When V_Sn[0] (site 2 of 2) in Sn2Pb2MgSe5 (space group Imm2) (relative to the pure elements, supercell of 30 atoms) is calculated with PBEsol, the E_form is 1.01 eV.